Simulation summary

| Compound | System | Theory | Remark | Formation energy with the electron reservoir at the electrode Fermi level and F2 and O2 molecules as the atomic reservoirs [eV] |
|---|---|---|---|---|
| substitutional F at the O site in orthorhombic Hf0.5Zr0.5O2 between TiN(111) electrodes with an excess of 5.6 O per nm² | distance to the outermost electrode plane 2.0 Å, interface 1, neighbours: 2 Hf, 3 Ti, sheet density 6.3×10¹³ cm⁻² | PBEsol | one site in one model; the defect moves or rebonds away from this site; not checked against measurements | 1.45 |